Computed values

With hybrid DFT (HSE06), we obtain for AgSbI4 in Imma a computed minimum vertical gap between the valence and conduction bands of 1.98 eV.

Calculations on KNbS2 in P63/mmc (temperature: 300, bands: hse06, carriers: holes, doping: 19) with phonons at Γ and the response to a field (r2SCAN) yield an AMSET input static dielectric constant ε_0 of 11.7 and an effective polar phonon frequency in energy units of 26 meV.

Calculations on BiNbO4 in C2/c with DFT (r2SCAN) yield a Fröhlich α_e of 3.04, an electron Fröhlich polaron binding energy E_pol of 188.0 meV, a dimensionless Fröhlich parameter α (holes) of 2.27, a large hole polaron binding energy of 139.4 meV, a high-frequency dielectric constant ε_∞ used in the polaron model of 6.15 and a static dielectric constant ε_0 in the Fröhlich polaron model of 59.9.

Calculations on RhMg₂BaH₈ in #47 with r2SCAN+rVV10 yield an atomic volume of 11 Å^3/atom.